Calculated properties

formula, system, functional, remark, molecular adsorption energy (negative if bound) [eV]
bare Cu(111), "bis(ethylcyclopentadienyl)ruthenium adsorbed on a full inhibitor layer of pyrrole (bound by pyrrole → C4H4N* + ½ H2; 4.0 per nm²), less one molecule per cell,, 1.48 nm² cell", optB88-vdW//r2SCAN+rVV10, not checked against measurements, -1.25